Simulation summary

Formula; System; Method; Remark; Passivation reaction energy referenced to molecular F2 (EF at Si mid-gap, negative = exothermic) [eV]; Energy of the passivation reaction consuming HF and liberating 1/2 H2, for a Fermi level in the middle of the Si gap (negative values exothermic) [eV]
a Si dangling bond (backed by three Si) with added F near the interface of HfO2 on Si(001); 0.7 Å into the Si from interface 2, the lower (001) face of Si against HfO2; HSE06 hybrid DFT; "one site in one model; the site was built around H, so may be tight; a lower structure may be missing; the passivant also bonds to other atoms; not checked against measurements"; -4.74; -1.83